Computed values

| Crystal | Space group | Method | Total magnetic moment per atom [μB per atom] |
|---|---|---|---|
| Rb2SeI2Cl4 | I4/m | r2SCAN+rVV10 | 0.00 |
| InBH₄ | F4̄3m | r2SCAN+rVV10 | 0.00 |